First-principles data

r2SCAN predicts that monoclinic NbLuO₃ (P2₁, no. 4) has a calculated minimum direct band gap of 1.67 eV.

r2SCAN+rVV10 predicts that monoclinic In₃BiTe₆ (P2₁/c, no. 14) has an enthalpy of formation of -0.36 eV per atom.

r2SCAN gives HfTaN3 (Ibca) a crystallographic density Dx of 11.01 g/cc, a decomposition energy (negative if stable) of -32 meV atom⁻¹ and a cohesion energy of 7.32 eV per atom.

r2SCAN+U+rVV10 predicts that monoclinic Zn₉CuO₁₀ (Cm, no. 8) has an enthalpy of formation of -1.57 eV per atom.

r2SCAN+U gives CoRuO2(BO3) (P21/c) a mean atomic volume of 9.7 Å³/atom.

DFT (HSE06) gives orthorhombic Fe₂VO₄ (vanadium ferrite) (Imma, no. 74) (start: HSE06) a bandgap of the HSE06 calculation used as input to G0W0 of 1.49 eV.

PBEsol gives the (102) surface of KSrRhNbO6 (Fddd) a surface energy of 1.15 J/m^2.

r2SCAN+rVV10 gives hexagonal Mg₂FeO₅H₂ (P6₃/mmc, no. 194) a magnetization allowing for noncollinear spins of 0.00 T and a net magnetization per magnetic atom after relaxation of the spin directions of 0.00 μ_B.

r2SCAN predicts that monoclinic Ga₂YLaO₆ (C2, no. 5) has a calculated electronic band gap of 3.99 eV.

r2SCAN+U gives monoclinic TcCuLa₂O₆ (P2₁/c, no. 14) an enthalpy of formation of -2.65 eV per atom.

r2SCAN predicts that monoclinic SnTiSi (Pm, no. 6) has a mean atomic volume of 22.1 Å³/atom.

r2SCAN predicts that Sc3Sn4B (P1) has a mean atomic volume of 21.0 Å³/atom.